Computed values

Within DD-PBE0 on HSE06 geometries, an Al atom occupying a Zr lattice site adjacent to the O vacancy in monoclinic HfZrO4 (HZO) [Pc, #7] (polar orthorhombic phase, Hf and Zr in alternate (001) planes, charge +2, spin 1/2, on the O site with 2 Hf and 2 Zr at a mean 2.19 Å, about C1 symmetry, nucleus: Zr with 7 O at 2.04 to 2.29 Å, 3.69 Å from the atom with the most spin) (remark: the isotropic part lacks core polarization) is found to have an axial ⁹¹Zr hyperfine coupling b (A∥ = a + 2b) of -0.25 MHz.

Tricarbonyl(trimethylenemethane)ruthenium adsorbed on a full inhibitor layer of butanethiol (bound by BuSH → C4H9S* + H*; 5.1 per nm²) on bare C54-TiSi2(001) (1.57 nm² cell, gas at 10 Pa) was studied in transition-state theory on rev-vdW-DF2//r²SCAN+rVV10 (remark: not checked against measurements; the slab has a lower form; with estimated vibrations), where its log10 of the equilibrium fractional coverage by the intact molecule, ignoring reactions (250 °C) equals -11.3.

gaseous ScH3 (name: scandium trihydride) was studied in ωB97M-V//ωB97X-D3(BJ), where its H 1s share of the orbital emptied by vertical ionization equals 75 %, its Sc 3d share of the orbital emptied by vertical ionization equals 18 %, its share of the orbital emptied by vertical ionization that lies outside the free atoms' occupied shells equals 7 % and its root-mean-square radius of the orbital emptied by vertical ionization equals 1.7 Å.

Within HSE06 on r²SCAN geometries, a Zn atom (bonded to 4 O; 3.62 Å from the defect) at interstitial H (charge -1; as H on metal; nearest metals Ga at 1.6 Å, Zn at 2.1 Å, In at 2.7 Å, Zn at 3.2 Å and Ga at 3.3 Å) in a-In–Ga–Zn–O with cation ratio In:Ga:Zn = 1:3:6 (remark: such values missed their lab check; a learned potential made the glass; usually not the lowest form at this charge; includes a lasting rearrangement of the glass) is found to have a quadrupole coupling C_Q of ⁶⁷Zn of 33.4 MHz.

The reaction O-[C5H13O2Si]* + MoO2Cl2 → O-MoOCl2(O[C5H13O2Si])* at a full inhibitor layer of trimethoxy(propyl)silane (bound by Si(nPr)(OMe)3 + H* → SiC5H13O2* + CH4O; 2.8 per nm²), less one molecule per cell, on amorphous SiO2 with 4.1 OH/nm² (1.45 nm² supercell, gas pressure 10 Pa) was studied in transition-state theory on HSE06-D3(BJ)//r²SCAN+rVV10 (remark: not checked against measurements; from a constrained structure, not a true saddle; one patch of a glass that a learned potential made; the slab has a lower form; the true top may be higher; with estimated vibrations), where its log10 of the rate constant of the reaction from the adsorbed state in s⁻¹ (400 °C) equals 2.0.

orthorhombic In2 La1 Rh1 [Cmcm, #63] (after r2SCAN structural relaxation, unit cell with a < c < b) was studied in r²SCAN + spin-orbit coupling, where its mean Fermi velocity equals 5.62 ×10⁵ m/s.

the Zn-decorated Σ9 (114)[1-10] symmetric tilt grain boundary in bcc Mo (substitutional (Mo replaced), solute loading 2.37 atoms per nm²) was studied in LAK + Landauer transport (remark: the same calculation in r2SCAN missed its lab check on pure metals' clean boundaries; may not be converged), where its specific resistance added to the clean boundary's equals -0.087 fΩ m², its specific resistance equals 0.872 fΩ m², its mean electron reflection probability equals 50.8 % and its Landauer conductance per area equals 0.5825 ×10¹⁵ S/m².

the asymmetric 47° (-3 7 -6)/(-3 1 -6) GB in C11b-WSi2 was studied in LAK + Landauer transport (remark: the same calculation in r2SCAN missed its lab check on pure metals' clean boundaries; a lower structure may exist; sensitive to the cell, as the crystal has few channels), where its specific resistance equals 26.5 fΩ m², its mean electron reflection probability (incident from the (-3 7 -6) grain) equals 78.3 %, its mean electron reflection probability (incident from the (-3 1 -6) grain) equals 79.7 % and its Landauer conductance per area equals 0.02986 ×10¹⁵ S/m².

Within scalar-relativistic r²SCAN, a pair of neutral Ga and Tc atoms in vacuum (screened-to-unscreened ratio of the internuclear potential, for the lowest state found) (remark: not checked against measurements; r2SCAN's free Tc atom has a configuration that isn't the lowest in CCSD(T)) is found to have a screening function (1.6 Å apart) of 0.000680, a screening function (1.8 Å apart) of 0.000139, a screening function (2 Å apart) of -0.000125 and a screening function (2.2 Å apart) of -0.000235.

Within r²SCAN+rVV10 with HSE06 band edges, a B atom occupying a W lattice site in 2H-tungsten diselenide [P6_3/mmc, #194] (chemical potentials referenced to the elemental phases) (remark: not checked against measurements) is found to have a formation energy with Fermi level in mid gap of 4.74 eV and a most stable charge with Fermi level in mid gap of -1 e.

Within r²SCAN+rVV10//rev-vdW-DF2, the reaction SiH2SiH2* → 2 SiH2* on Co/Si-terminated CoSi(100) (remark: the same calculation in rev-vdW-DF2 missed its lab check; the saddle has no imaginary mode on a rigid slab; the slab's lower magnetic state isn't used) is found to have an activation barrier from the adsorbed reactant of 0.77 eV.

Within CCSD(T) with measured sublimation enthalpies, the reaction Rh(C2H4)2(acac)(g) + 3 Zn(C2H5)2(g) → Rh(s) + 3 Zn(g) + 19/2 C2H4(g) + 2 CO(g) + 7/2 H2(g) (acac: acetylacetonate) is found to have a reaction enthalpy at 298 K of 8.61 eV.

Within rev-vdW-DF2, the reaction 2 NiCp2(g) + SiHCl3(g) + 3 H2(g) → Ni2Si(s) + 4 CpH(g) + 3 HCl(g) (remark: this method missed its lab check, putting depositions too far uphill) is found to have an electronic reaction energy of -1.23 eV, a reaction free energy with each gas at 1 bar (200 °C) of -1.88 eV, a reaction free energy with each gas at 1 bar (300 °C) of -2.07 eV and a reaction free energy with each gas at 1 bar (400 °C) of -2.24 eV.

Within r2SCAN, an extra Ru atom in amorphous silicon oxycarbide with 9% C and no H (charge 0, mean over cells) (remark: the glass is a bond-switching model; an electronic state is unsure; a saddle is unconfirmed) is found to have a Bader charge of Ru (at the transition state of migration) of 0.24 e, a net spin moment (at the transition state of migration) of 1.3 μB, a distance from Ru to its nearest atom (at the transition state of migration) of 2.11 Å and a strain energy of the glass (at the transition state of migration) of 2.25 eV.

a pair of neutral Se and Y atoms in vacuum (collision: head-on, energy: CM frame, electronic state: lowest found) was studied in scalar-relativistic PBE0 (remark: not checked against measurements), where its distance of closest approach (at 1000 eV) equals 0.621 Å and its distance of closest approach (at 3000 eV) equals 0.4408 Å.

Within r²SCAN-D4//PBE0-D3(BJ), the gas-phase reaction Cu(acac)(py) → Cu(acac) + pyridine (acac: acetylacetonato, py: pyridine) (remark: this method missed its lab check) is found to have a bond dissociation enthalpy at 298 K of 148.7 kJ/mol.